DFT results

- A-type La₂O₃, Si-Zr pair (Si_La–Zr_La), charge +1, spin 1/2, about Cs symmetry, nucleus: Zr with 5 O at 2.04 to 2.45 Å and 1 Si at 3.09 Å, part of the defect and with the most spin: PBEsol on HSE06 geometries (remark: hardly checked against measurements for such a metal; this charge is never the stable one; the orbital term is left out, and may be large; the isotropic part lacks core polarization) Zr-91 spin-dipolar hyperfine constant A_dip (A∥ = A_iso + 2A_dip) -6.17 MHz
- bare α-Al2O3(1-102), ordered monolayer of the thiol C6H6S (R-SH → RS* + H*, R = phenyl, H* on a surface anion), 2.74 molecules per nm², 2 per cell: optB88-vdW on rev-vdW-DF2 geometries (remark: this kind of calculation missed its lab check; such changes were mostly too negative) work function change upon coating (vacuum level shift, no band bending) 0.01 eV
- β-Si3N4(0001) with 6.0 NH2 and 6.0 NH per nm², etch step (*N)2(*NH)Si(CH3) + HF(g) + H2O(g) → (*N)2SiF(CH3)···*NH2 + H2O(g) (HF adding across the Si-N back bond (to *NH), with H2O as the proton's relay), 1.50 nm² cell: RPBE//r2SCAN+rVV10 (remark: not checked against measurements; a proton is already shared or passed in the adsorbed state) energy of co-adsorption of both molecules prior to reaction (exothermic negative) -0.64 eV
- Hf(NH₂)F₄* → Hf(NH)F₄* + H* on Hf/N-terminated HfN(100): r2SCAN+rVV10//rev-vdW-DF2 (remark: this method puts whole depositions too far uphill) ΔE_rxn (species adsorbed separately) -0.57 eV
- ordered Ga₀.₅Al₀.₅Sb in #115, Na at the Ga position, ordered phase of the alloy: r2SCAN+rVV10 sodium Bader net charge at a total defect charge of -1 0.77 e, sodium Bader net charge at a total defect charge of -2 0.77 e
- clean In₀.₅Ga₀.₅As(110), surface As atom (bonded to In, and to 2 O of the adsorbate; 0.5 Å above the adsorbate-free surface's top heavy atom) beside reacted O3 (split into O2 (on As and Ga) and O (on As and Ga)), areal coverage of 0.69 per square nanometer: PBEsol ΔSCF on r2SCAN+rVV10 geometries (remark: its lab check passed, but had no case like this; the alloy is an ordered stand-in; other products may be lower) ΔEB(As 3d5/2) relative to the substrate line 1.75 eV
- oxygen vacancy with incorporated sulfur near the interface between amorphous SiO₂ and the amorphous InGaZnO₄ beneath it, 3.3 angstroms inside the InGaZnO₄ (amorphous) from interface 1: HISS (remark: one site in one model; a metastable level in HSE06; the passivant doesn't stay bonded at the defect; includes a wider rearrangement of the stack; an unsure charge correction; the same calculation in HSE06 missed its lab check) Fermi level above the amorphous InGaZnO₄ VBM at which charge states +5 and +4 have equal formation energy 2.37 eV
- O vacancy with added Cl near the interface of orthorhombic HfO₂(100) on amorphous SiO₂, in orthorhombic HfO₂, 0.3 Å from interface 1: HSE (remark: one site in one model; this method missed its lab check) Fermi contact coupling of 29Si at the atom carrying the most spin, charge state 0 -1397.1 MHz
- Ge(110):H (1 H per top Ge), etch step (*Ge)(*GeH)2Ge• + PF5(g) → (*Ge)(*GeH)2GeF + PF4(g) (the dangling bond taking F from PF5), simulation box with 1.36 nm² in-plane area: HSE06-D3(BJ)//r2SCAN+rVV10 (remark: not checked against measurements; a state is metallic, and so sensitive to the k-mesh; its electronic state is in doubt) reactant adsorption energy (negative if bound) -0.05 eV
- amorphous InGaZnO_x (In/Ga/Zn molar ratio 3/2/1), In atom (neighbours O at 2.08, 2.12, 2.12, 2.23 and 2.31 Å; nearest metal Ga at 3.03 Å; 2.24 Å from the defect) at an O vacancy (charge +2; the missing O was bonded to 1 In, 1 Ga and 1 Zn; nearest metals In at 2.2 Å, Ga at 2.5 Å, Zn at 2.7 Å, Zn at 2.7 Å and In at 3.5 Å): r²SCAN (remark: not checked against measurements; a learned potential made the glass; without the cell's charged background, about 0.2 eV higher per unit of positive charge; with the core hole its sign may differ) initial-state contribution to the In 1s binding energy shift from the average over In atoms in the defect-free film 0.83 eV, In 1s BE shift (initial state only, same atom, defective minus pristine) 0.58 eV
- a-In-Ga-O (cation ratio In:Ga = 1:2), Ga atom (bonded to 4 O at 1.80 to 1.87 Å) (the higher in coupling of 2 such), quenched sample no. 8, free of defects: r2SCAN with semicore states (remark: such values missed their lab check; a learned potential made the glass) C_Q(⁷¹Ga) 16.9 MHz
- the reaction Al(C2H5)3F* → Al(C2H5)3* + F* on Al/Ru-terminated RuAl(110): harmonic transition-state theory on rev-vdW-DF2 (remark: this method missed its lab check on barriers; a bond is so stretched that an adsorbate may be little more than its pieces) base-10 logarithm of the forward reaction rate constant in s⁻¹ at 200 °C 9.6, base-10 logarithm of the forward reaction rate constant in s⁻¹ at 300 °C 10.2, base-10 logarithm of the forward reaction rate constant in s⁻¹ at 400 °C 10.6
- the first intermediate in the aqueous cleavage of the Si-Ge bond of Si(OH)2-Ge on an edge of a ten-atom cage cut from silicon and capped with H, as on a (100) face, with Si elsewhere (a cluster model of SiGe) by HF2⁻, 3 further explicit waters, etchant at 1 mol/L, associative path; at this point: adduct: B3LYP-D4/C-PCM Si–Ge_LG distance (LG: leaving group) 2.611 angstrom, length of the new Si-F bond 1.735 angstrom, angle between the newly formed bond and the leaving-group bond 173 degrees
- a single Sn adatom at an A step (with a square microfacet) of Zn(0001): r2SCAN+rVV10 (remark: this method missed its lab check on metal adatoms) E_ads(step foot) relative to the gas-phase atom (negative = exothermic) -3.670 eV
- amorphous InGaZnO_x (In/Ga/Zn molar ratio 2/3/1), O atom (bonded to 1 In and 2 Ga at 1.86 to 2.12 Å), quenched sample no. 6, free of defects: LAK on r2SCAN geometries (remark: such values missed their lab check; a learned potential made the glass) nuclear quadrupole coupling constant C_Q of ¹⁷O 3.07 MHz
- gas-phase abstraction Rh(EtCp)(cod) + OH → Rh(cyclo[CH2CH2CHCHCH2CHCHCH])(EtCp) + H2O, cod: 1,5-cyclooctadiene: ωB97M-V//ωB97X-D3(BJ) Eckart tunneling correction factor for the highest transition state at 100 °C 1, Eckart tunneling correction factor for the highest transition state at 200 °C 1, Eckart tunneling correction factor for the highest transition state at 300 °C 1, Eckart tunneling correction factor for the highest transition state at 400 °C 1